Compound & Space group & Theory & Remark & Result \\
\hline
Pd3S4Sm & Pm-3n & DFT-r2SCAN & - & 11 component of the elastic stiffness tensor in Voigt notation 166 GPa; 12 component of the elastic stiffness tensor in Voigt notation 88.6 GPa; 44 component of the elastic stiffness tensor in Voigt notation 28.6 GPa \\
lanthanum oxide iodide & P4/nmm & r2SCAN+rVV10 & - & electric field gradient Vzz at La 11.2 ×10²¹ V/m²; lanthanum electric field gradient (EFG) asymmetry parameter 0.00; size of the La NMR quadrupolar coupling CQ 55.7 MHz; highest-frequency La NQR line 11.9 MHz; electric field gradient Vzz at O 0.37 ×10²¹ V/m²; oxygen electric field gradient (EFG) asymmetry parameter 0.00 \\
AuBaSi & P2_13 & DFT-r2SCAN & metallic, and in good metals electrons carry most of the heat & B/G 2.45; longitudinal wave speed cL 3.58 km s⁻¹; transverse wave speed cT 1.84 km s⁻¹; average speed of sound 2.06 km s⁻¹; θD 206 K; lower limit of lattice thermal conductivity 0.45 W/m·K \\
Co3InTi2 & P-3m1 & DFT-r2SCAN & - & net magnetization 0.29 T; spin polarization at the Fermi level 89 % \\
Mg2Pd5Si3 & Cmc21 & DFT-r2SCAN & - & average atomic basin volume of magnesium from Bader analysis 5.7 Å³; average atomic basin volume of palladium from Bader analysis 19.7 Å³; average atomic basin volume of silicon from Bader analysis 13.9 Å³ \\
Hf2PaSe6 & C2/m & r2SCAN+rVV10 & - & mean atomic volume 27 Å³/atom \\
BaF6MgSr & P-31c & DFT-r2SCAN & - & size of the Sr NMR quadrupolar coupling CQ 60.5 MHz; highest-frequency Sr NQR line 10.1 MHz; electric field gradient Vzz at Mg 0.177 ×10²¹ V/m²; magnesium electric field gradient (EFG) asymmetry parameter 0.00; size of the Mg NMR quadrupolar coupling CQ 0.852 MHz; highest-frequency Mg NQR line 0.256 MHz \\
Ni21B6Sb2 & Fm-3m & DFT-r2SCAN & - & compression modulus 233 GPa \\
Ag5Pd2 & C2/m & DFT-r2SCAN & - & mean Bader effective charge QB of Pd -0.20 e; mean Bader effective charge QB of Ag 0.08 e \\
Ga2GeSe6 & C2/c & r2SCAN+rVV10 & - & m* of holes at 7° from the normal to (100) 1.5 mₑ; hole mass along the b-axis 1.6 mₑ; mh at 7° to [001] 7.5 mₑ \\
LuCuW2O8 & P2/c & DFT-r2SCAN & - & electron effective mass for density of states calculations 4.9 mₑ; CB effective density of states at 300 K 2.8e+20 per cm³; energy offset of the second conduction band from the first 0.00 eV; hole effective mass 3.1 mₑ; valence band DOS mass 3.2 mₑ; effective valence band density of states (300 K) 1.4e+20 per cm³ \\
AuGa3Ge4Sr2 & P-4m2 & DFT-r2SCAN & - & ε2 at 0.5 eV excluding the intraband (Drude) term 50; ε2 at 0.75 eV excluding the intraband (Drude) term 36; ε2 at 1 eV excluding the intraband (Drude) term 16; ε2 at 1.25 eV excluding the intraband (Drude) term 11; ε2 at 1.5 eV excluding the intraband (Drude) term 15; ε2 at 2 eV excluding the intraband (Drude) term 23 \\
InVF3 & C2/m & r2SCAN+U+rVV10 & - & G-modulus 11.5 GPa; tensile modulus 29.5 GPa; ν 0.29; volumetric mass density 4.46 g/cm3; bulk modulus 16.0 GPa; elastic anisotropy (universal index) 5.6 \\
O8PRbSb2 & C2/c & DFT-r2SCAN & - & 11 component of the elastic stiffness tensor in Voigt notation 122 GPa; 12 component of the elastic stiffness tensor in Voigt notation 54.0 GPa; 13 component of the elastic stiffness tensor in Voigt notation 50.6 GPa; 22 component of the elastic stiffness tensor in Voigt notation 206 GPa; 23 component of the elastic stiffness tensor in Voigt notation 65.6 GPa; 33 component of the elastic stiffness tensor in Voigt notation 186 GPa \\
RbBeH3 & P21/c & DFT-HSE06 & - & computed minimum direct band gap 5.42 eV; computed E_gap with SO coupling 5.42 eV \\
BaIn2Pd4Sn & R-3m & DFT-r2SCAN & - & energy width ΔE of the hyperbolic window 0.00 eV; mean imaginary part of the interband dielectric function from 800 to 2500 nm 24 \\
GeIr2Mg & P4/mmm & DFT-r2SCAN & - & lightness (L*) 75; CIELAB a* (+ red, − green) 0.00; colour coordinate b* -1; chroma C* 1 \\
BaRuAsF & P4/nmm & DFT-r2SCAN & - & number of electrons in occupied 5p states per Ba atom 5.9; Ba 5p-band center vs. EF (occupied states) -13.54 eV; number of electrons in occupied 4d states per Ru atom 7.5; Ru 4d-band center vs. EF (occupied states) -2.22 eV; number of electrons in occupied 4s states per As atom 1.6; As 4s-band center vs. EF (occupied states) -11.45 eV \\
K2NpPbSe4 & P2/m & r2SCAN+rVV10 & - & m* of holes at 8° from the normal to (100) 0.44 mₑ; hole mass along the b-axis 1.3 mₑ; mh at 8° to [001] 2.8 mₑ \\
CrNO5Ta2 & Pc & r2SCAN+U & - & hole mass along the b-axis 7.5 mₑ; mh* (7° from c*) 12 mₑ; mh* (7° from a) 18 mₑ \\
I3NNd2 & C2/m & r2SCAN+rVV10 & - & valence band DOS mass 5.7 mₑ; effective valence band density of states (300 K) 3.5e+20 per cm³; energy separation between the two highest valence bands 0.00 eV \\
BaCu2Sb2Se6 & P-1 & r2SCAN+rVV10 & - & energy separation between the two highest valence bands 0.27 eV \\
IrNiSc2 & P4/mmm & DFT-r2SCAN & - & ε2 at 0.5 eV excluding the intraband (Drude) term 44; ε2 at 0.75 eV excluding the intraband (Drude) term 49; ε2 at 1 eV excluding the intraband (Drude) term 37; ε2 at 1.25 eV excluding the intraband (Drude) term 26; ε2 at 1.5 eV excluding the intraband (Drude) term 15; ε2 at 2 eV excluding the intraband (Drude) term 8.6 \\
MnMo2Ta3 & Cmmm & DFT-r2SCAN & - & real part of the relative permittivity at 633 nm 3.0; imaginary part of the dielectric function at 633 nm 22 \\